First-principles data

r2SCAN+rVV10 predicts that a surface Ta atom (bonded to 10 Ta, and to 2 O of the adsorbate; 0.1 Å above the adsorbate-free surface's top heavy atom) beside reacted H2O2 (split into 2 × OH (on Ta)) on pristine Ta(110) (coverage = 0.81/nm2) (remark: other products may be lower) has a length of the shortest tantalum–tantalum bond of 2.81 Å, a maximum bond distance r$_{max}$(Ta–Ta) of 3.33 Å, a shortest Ta(surface)–O(adsorbate) bond length of 2.22 Å and a length of the longest tantalum–oxygen bond to the adsorbed species of 2.25 Å.